Computed values

## oxygen vacancy (V_O) close to the interface between amorphous HfO2 and amorphous In3GaZn2O8, 2.8 Å into the amorphous In3GaZn2O8 from interface 2, total charge +2, reaction: H in the O vacancy + H on a nearby anion → the vacancy + H2
HSE06 + transition-state theory with a kT/h prefactor results
remark: one path at one site in one model; the reactants have a lower arrangement; not checked against measurements
log10 of the forward rate constant (s⁻¹) from the ZPE-corrected barrier at 125 °C: 5.7
log10 of the forward rate constant (s⁻¹) from the ZPE-corrected barrier at 400 °C: 8.9

## an O vacancy near the interface of Si4O5N2 on Si(001), 4.7 Å into the amorphous Si4O5N2 from interface 1, total charge 0, reaction: among the atoms of Si-Si + H2, a step that breaks H-H and forms Si-H and Si-H
r²SCAN+rVV10 + transition-state theory with a kT/h prefactor results
remark: one path at one site in one model; a more direct path may be much lower; may include a change elsewhere in the stack; not checked against measurements
log10 of the forward rate constant (s⁻¹) from the ZPE-corrected barrier at 125 °C: -2.2
log10 of the forward rate constant (s⁻¹) from the ZPE-corrected barrier at 400 °C: 4.2
log10 of the backward rate constant in s⁻¹, including ZPE correction, at 125 °C: -33.4
log10 of the backward rate constant in s⁻¹, including ZPE correction, at 400 °C: -14.2

## •Si≡O_3 centre near the polar-face 4H-SiC/SiO2 interface, 4.6 Å into the amorphous SiO2 from interface 1, the Si face, (0001), of 4H-SiC against SiO2, total charge 0, reaction: Si• + H2O → Si-OH + H
RPBE + transition-state theory with a kT/h prefactor results
remark: one path at one site in one model; a higher saddle may be missing; more than one step, with one saddle converged; not checked against measurements
log10 of the forward rate constant (s⁻¹) from the ZPE-corrected barrier at 125 °C: 8.2
log10 of the forward rate constant (s⁻¹) from the ZPE-corrected barrier at 400 °C: 10.3
log10 of the backward rate constant in s⁻¹, including ZPE correction, at 125 °C: 2.0
log10 of the backward rate constant in s⁻¹, including ZPE correction, at 400 °C: 6.7

## Ge dangling bond with mixed back-bonding (two Si, one Ge) near SiO2-covered relaxed Si0.5Ge0.5(001), 1.4 Å into the Si0.5Ge0.5 from interface 1, total charge 0, reaction: Ge• + H2 → Ge-H + H
HISS + transition-state theory with a kT/h prefactor results
remark: one path at one site in one model; the released atom ends up bonded, not free; an end point may not be fully relaxed; the same calculation in HSE06 missed its lab check
log10 of the forward rate constant (s⁻¹) from the ZPE-corrected barrier at 125 °C: -2.4
log10 of the forward rate constant (s⁻¹) from the ZPE-corrected barrier at 400 °C: 4.1
log10 of the backward rate constant in s⁻¹, including ZPE correction, at 125 °C: 3.1
log10 of the backward rate constant in s⁻¹, including ZPE correction, at 400 °C: 7.4

## non-defect In-O bond near the interface of a-InGaZn4O7 covered by a-HfO2, 0.7 Å into the amorphous InGaZn4O7 from interface 2, total charge 0, reaction: among the atoms of In-O + HF, a step that breaks Ga-F, Zn-O, Zn-O, Zn-O, O-Hf, Hf-O, Hf-O and O-H and forms Zn-F, Zn-O, Zn-O, O-Hf, O-Hf, Hf-O, Hf-O and O-H
HISS + transition-state theory with a kT/h prefactor results
remark: one path at one site in one model; a more direct path may be much lower; an end point may not be fully relaxed; may include a change elsewhere in the stack; more than one step, with one saddle converged; not checked against measurements
log10 of the forward rate constant (s⁻¹) from the ZPE-corrected barrier at 125 °C: 0.4
log10 of the forward rate constant (s⁻¹) from the ZPE-corrected barrier at 400 °C: 5.7
log10 of the backward rate constant in s⁻¹, including ZPE correction, at 125 °C: 1.5
log10 of the backward rate constant in s⁻¹, including ZPE correction, at 400 °C: 6.4

## oxygen vacancy (V_O) close to the interface between amorphous Al2O3 and amorphous InGa3Zn2O8, 4.9 Å into the amorphous InGa3Zn2O8 from interface 1, total charge 0, reaction: the O vacancy + H2 → 2 H on its cations
RPBE + transition-state theory with a kT/h prefactor results
remark: one path at one site in one model; not checked against measurements
log10 of the forward rate constant (s⁻¹) from the ZPE-corrected barrier at 125 °C: 1.6
log10 of the forward rate constant (s⁻¹) from the ZPE-corrected barrier at 400 °C: 6.5
log10 of the backward rate constant in s⁻¹, including ZPE correction, at 125 °C: 0.5
log10 of the backward rate constant in s⁻¹, including ZPE correction, at 400 °C: 5.8

## regular germanium-germanium bond close to the Ge(001)/nitrided GeO2 interface, 1.1 Å into the Ge from interface 2, total charge 0, reaction: among the atoms of Ge-Ge + HF, a step that breaks Ge-Ge and F-H and forms Ge-H, Ge-H and Ge-F
r²SCAN+rVV10 + transition-state theory with a kT/h prefactor results
remark: one path at one site in one model; a more direct path may be much lower; not checked against measurements
log10 of the forward rate constant (s⁻¹) from the ZPE-corrected barrier at 125 °C: -6.8
log10 of the forward rate constant (s⁻¹) from the ZPE-corrected barrier at 400 °C: 1.5
log10 of the backward rate constant in s⁻¹, including ZPE correction, at 125 °C: -0.9
log10 of the backward rate constant in s⁻¹, including ZPE correction, at 400 °C: 5.0

## an O vacancy near the interface of amorphous Al2O3 on amorphous In3GaZn2O8, 0.6 Å into the amorphous In3GaZn2O8 from interface 2, total charge +1, reaction: H in the O vacancy → the vacancy + H on a nearby anion
HSE06 + transition-state theory with a kT/h prefactor results
remark: one path at one site in one model; not checked against measurements
log10 of the forward rate constant (s⁻¹) from the ZPE-corrected barrier at 125 °C: -6.1
log10 of the forward rate constant (s⁻¹) from the ZPE-corrected barrier at 400 °C: 1.9

## non-defect In-O bond near the interface of a-InGaZnO4 covered by a-SiO2, 1.8 Å into the amorphous InGaZnO4 from interface 1, total charge 0, reaction: among the atoms of In-O + HF, a step that breaks In-O, In-O, Zn-O, Zn-F, Zn-O and O-H and forms In-O, In-F, Zn-O, Zn-O and O-H
HISS + transition-state theory with a kT/h prefactor results
remark: one path at one site in one model; a more direct path may be much lower; may include a change elsewhere in the stack; not checked against measurements
log10 of the forward rate constant (s⁻¹) from the ZPE-corrected barrier at 125 °C: 0.3
log10 of the forward rate constant (s⁻¹) from the ZPE-corrected barrier at 400 °C: 5.7
log10 of the backward rate constant in s⁻¹, including ZPE correction, at 125 °C: -2.1
log10 of the backward rate constant in s⁻¹, including ZPE correction, at 400 °C: 4.3

## threefold-coordinated Si atom (O_3≡Si•) near the interface of SiO2 on Si(001) (model 3), 3.6 Å into the amorphous SiO2 from interface 2, total charge 0, reaction: Si-H + H′2 → Si-H′ + HH′
RPBE + transition-state theory with a kT/h prefactor results
remark: one path at one site in one model; the same calculation in HSE06 missed its lab check
log10 of the forward rate constant (s⁻¹) from the ZPE-corrected barrier at 125 °C: -14.6
log10 of the forward rate constant (s⁻¹) from the ZPE-corrected barrier at 400 °C: -3.1
log10 of the backward rate constant in s⁻¹, including ZPE correction, at 125 °C: -22.0
log10 of the backward rate constant in s⁻¹, including ZPE correction, at 400 °C: -7.5

## an N vacancy near the interface of Si3N4 on the polar faces of GaN, 5.3 Å into the amorphous Si3N4 from interface 2, the N face, (000-1), of GaN against Si3N4, total charge +2, reaction: H in the N vacancy → the vacancy + H on a nearby anion
r²SCAN + transition-state theory with a kT/h prefactor results
remark: one path at one site in one model; a route with other bond changes is lower; not checked against measurements
log10 of the forward rate constant (s⁻¹) from the ZPE-corrected barrier at 125 °C: -16.1
log10 of the forward rate constant (s⁻¹) from the ZPE-corrected barrier at 400 °C: -4.0
log10 of the backward rate constant in s⁻¹, including ZPE correction, at 125 °C: -8.8
log10 of the backward rate constant in s⁻¹, including ZPE correction, at 400 °C: 0.3

## Ga dangling bond (back-bonds to two As and one O) near Al2O3 on In0.5Ga0.5As(001) with a cation-terminated surface, 0.5 Å into the In0.5Ga0.5As from interface 1, the upper cation-terminated (001) face of In0.5Ga0.5As against Al2O3, total charge +1, reaction: Ga-H + H in a bond of the channel → bare Ga + H2
HISS + transition-state theory with a kT/h prefactor results
remark: one path at one site in one model; the bonds that change differ from those named; the reactants have a lower arrangement; not checked against measurements
log10 of the forward rate constant (s⁻¹) from the ZPE-corrected barrier at 125 °C: 1.1
log10 of the forward rate constant (s⁻¹) from the ZPE-corrected barrier at 400 °C: 6.2

## V_O near the a-Al2O3/bixbyite-In2O3(001) interface, 2.4 Å into the bixbyite In2O3 from interface 1, total charge +1, reaction: H in the O vacancy → the vacancy + H on a nearby anion
HSE06 + transition-state theory with a kT/h prefactor results
remark: one path at one site in one model; not checked against measurements
log10 of the forward rate constant (s⁻¹) from the ZPE-corrected barrier at 125 °C: -8.2
log10 of the forward rate constant (s⁻¹) from the ZPE-corrected barrier at 400 °C: 0.7

## a Si dangling bond (backed by two Si and one Ge) near the interface of nitrided SiO2 on Si0.75Ge0.25(110) strained to Si, 0.9 Å into the Si0.75Ge0.25 from interface 2, total charge 0, reaction: Si• + H2 → Si-H + H
HSE06 + transition-state theory with a kT/h prefactor results
remark: one path at one site in one model; the released atom ends up bonded, not free; this method missed its lab check
log10 of the forward rate constant (s⁻¹) from the ZPE-corrected barrier at 125 °C: 1.0
log10 of the forward rate constant (s⁻¹) from the ZPE-corrected barrier at 400 °C: 6.1
log10 of the backward rate constant in s⁻¹, including ZPE correction, at 125 °C: 6.2
log10 of the backward rate constant in s⁻¹, including ZPE correction, at 400 °C: 9.2

## regular Si-Si bond near the interface of SiO2 on relaxed Si0.25Ge0.75(001), 0.7 Å into the Si0.25Ge0.75 from interface 2, total charge +1, reaction: Si-H-Si → Si-Si + H on a nearby anion
HSE06 + transition-state theory with a kT/h prefactor results
remark: one path at one site in one model; not checked against measurements
log10 of the forward rate constant (s⁻¹) from the ZPE-corrected barrier at 125 °C: -9.5
log10 of the forward rate constant (s⁻¹) from the ZPE-corrected barrier at 400 °C: -0.1

## near-interface regular oxygen atom, a-HfO2 on a-In2O3, 6.5 Å into the amorphous In2O3 from interface 1, total charge +1, reaction: O-H → H on another O, sought towards the channel's middle
HISS + transition-state theory with a kT/h prefactor results
remark: one path at one site in one model; the reactants have a lower arrangement; not checked against measurements
log10 of the forward rate constant (s⁻¹) from the ZPE-corrected barrier at 125 °C: 7.1
log10 of the forward rate constant (s⁻¹) from the ZPE-corrected barrier at 400 °C: 9.7